First-principles data

[DFT-PBE] SnSi2CGe2 (P3m1): cell parameter a = 3.784 Å, lattice parameter c = 9.725 Å, theoretical density = 4.574 g cm⁻³, mean nearest-neighbour (NN) spacing = 2.296 Å
[PBE+D3(BJ)] rhombohedral GeSc2Se2Te2 (R-3m): mean atomic volume = 27.2 Å³ per atom
[DFT (LDA)] rhombohedral AgPO3 (R3m): directionally averaged hole effective mass (harmonic mean) = 2.031 m_e
[DFT (r2SCAN)] NbCrB7C (Pm): DOS within ~0.2 eV of E_F = 0.120 states/eV per atom
[GLLB-SC] tetragonal WTeMo2O12 (P4), (100)-plane biaxial strain: -2.25%, cell clamped out of plane (remark: doubtful): directionally averaged hole effective mass (harmonic mean) = 2.156 m_e
[DFT (LDA)] orthorhombic Zn3PSb (Pmm2), (001)-plane biaxial strain: +2.4%, cell clamped out of plane: calculated band-gap energy = 0.00 eV
[DFT (r2SCAN)] tetragonal NbTiSr2O6 (P4/mmm), (001) plane strained biaxially by +1.5%: out-of-plane strain normal to (001) = -0.774 %
[SevenNet-l3i5 (machine-learned potential)] delta-Al3Ni2 (P-3m1): mean atomic volume = 13.8 Å³ per atom
[PBE+D3(BJ)] rhombohedral Sc2SeTe2 (R3m): conduction-band effective mass = 0.46 m_e
[WC] monoclinic Ga2NaKO4 (C2/m): mean atomic volume = 11.5 Å³ per atom
[DFT-PBEsol] bcc La: DOS within ~0.2 eV of E_F = 2.968 states/eV per atom, avg. Fermi velocity v_F = 2.818 10⁵ m/s
[DFT (LDA)] tetragonal LaAsO4 (I4_1/amd), pressure: 4 GPa (remark: without LO-TO splitting): top zone-centre optical mode = 876 1/cm